Sr2MgPt7P3 [I-4m2] / r2SCAN / volume per atom 17.5 Å³/atom
ScNi2RhB [P4/mmm] / r2SCAN / volume per atom 12.4 Å³/atom